Simulation summary

## Al₃CuRu₂ [No. 38]
DFT-r2SCAN results
density of states within about 0.2 eV of the Fermi level: 0.398 states/eV per atom
Drude plasma energy (mean over directions): 4.503 eV
resistivity times mean free path, ρλ (mean over directions): 13.42 10⁻¹⁶ Ω m²

## AuNbTi₂ [No. 225]
HISS+SOC results
density of states within about 0.2 eV of the Fermi level: 0.269 states/eV per atom
mean Fermi velocity: 2.845 10⁵ m/s